Crystal & Space group & Theory & Result \\
\hline
nickel beryllium silicide Ni5Be4Si4 & P-43m & r2SCAN & α²F-weighted log-average phonon energy from r2SCAN 21.2 meV; r2SCAN London penetration depth λ_L in the clean limit 41 nm; r2SCAN superconducting coherence length in the clean limit 81 nm; relative spread of the superconducting gap Δ_k across the Fermi surface in r2SCAN 61 %; λ⟨ω²⟩ (r2SCAN) 572 meV²; J_d (clean limit) 75 MA/cm² \\
Mg-Al compound MgAl2 & Fd-3m & r2SCAN & α²F-weighted log-average phonon energy from r2SCAN 22.2 meV; r2SCAN London penetration depth λ_L in the clean limit 29 nm; r2SCAN superconducting coherence length in the clean limit 1856 nm; λ⟨ω²⟩ (r2SCAN) 295 meV² \\